{"formula": "TiZrCN", "sg": "R3m", "case": "Sn-on-Zr substitution (Sn_Zr), 1 in 7", "xc": "r²SCAN", "average DOS within approximately ±0.4 eV of the Fermi level [states/eV per atom]": 0.298}
{"formula": "CaBe2Ge2", "sg": "P4/nmm", "case": "neutral Ca self-interstitial (Ca_i), 30-atom cell", "xc": "PBE", "average DOS within approximately ±0.4 eV of the Fermi level [states/eV per atom]": 0.164}
{"formula": "LiTiO2", "sg": "P4/mmm", "xc": "PBE", "average DOS within approximately ±0.4 eV of the Fermi level [states/eV per atom]": 0.302}
{"formula": "Ti5NbC3N3", "sg": "Cm", "xc": "AM05", "average DOS within approximately ±0.4 eV of the Fermi level [states/eV per atom]": 0.327}
{"formula": "YCI", "sg": "C2/m", "case": "neutral C self-interstitial (C_i), 24-atom cell", "xc": "optB88-vdW", "average DOS within approximately ±0.4 eV of the Fermi level [states/eV per atom]": 0.158}
{"formula": "Ir7Pt", "sg": "P-1", "case": "Ga-on-Pt substitution (Ga_Pt), 1 in 4", "xc": "r²SCAN", "average DOS within approximately ±0.4 eV of the Fermi level [states/eV per atom]": 0.926}
{"formula": "HfNi2Si2", "sg": "I4/mmm", "case": "neutral Hf vacancy, 25-atom cell", "xc": "PBE", "average DOS within approximately ±0.4 eV of the Fermi level [states/eV per atom]": 0.586}
{"formula": "Lu2AgTl", "sg": "Fm-3m", "case": "Au-on-Ag substitution (Au_Ag), 12.5% Au", "xc": "PBEsol", "average DOS within approximately ±0.4 eV of the Fermi level [states/eV per atom]": 0.696}
{"formula": "Ir2PtAl4", "sg": "C2/m", "xc": "r²SCAN", "average DOS within approximately ±0.4 eV of the Fermi level [states/eV per atom]": 0.454}
{"formula": "L10 NiPd", "xc": "AM05", "average DOS within approximately ±0.4 eV of the Fermi level [states/eV per atom]": 1.536, "spin polarization near the Fermi level [%]": -54.93, "highest spin moment of any atom [μ_B]": 0.775}
{"formula": "R8 Ge", "xc": "rev-vdW-DF2", "average DOS within approximately ±0.4 eV of the Fermi level [states/eV per atom]": 0.166}
{"formula": "beta-Ti3Au", "case": "Ag-on-Au substitution (Ag_Au), 1 in 8", "xc": "PBEsol", "average DOS within approximately ±0.4 eV of the Fermi level [states/eV per atom]": 1.109}